Nd3CoGe2 (Pnma, #62) | DFT (r2SCAN) | mass density: 7.15 g/cm^3 | E_compound − E_competing phases: 51 meV per atom | DOS at the Fermi level: 0.46 per eV per atom